First-principles data

Calculations on ZrTiTeSe2S (P2/m) with r2SCAN+rVV10 (remark: doubtful: it includes the strain energy of another functional's geometry) yield a ΔH_mix relative to ZrTiSe2S2 (P2/m) and ZrTiTe2Se2 (P2/m) of 11.09 meV atom⁻¹.